With HISS, we obtain for the (110) face of FeRhPdZn (F-43m, #216) (6.3 Å film) a workfunction of 4.42 eV.

Calculations on the (100) face of TaGa<sub>2</sub>Al (I4/mmm, #139) (3.8 Å film) with r2SCAN yield a workfunction of 4.25 eV.